Computed values

| Compound | Space group | Functional | Mass density [g/cc] | Decomposition energy ΔEd (compound minus competing phases) [meV atom⁻¹] | Cohesive energy (E_coh) [eV/atom] | Total density of states (TDOS) at EF [per eV per atom] |
|---|---|---|---|---|---|---|
| MnCoNiSi | #216 | r2SCAN meta-GGA | 7.30 | 43 | 4.78 | 0.34 |
| ordered Ta0.5Nb0.5O2 | #65 | r2SCAN meta-GGA | 7.95 | 96 | 7.08 | 0.45 |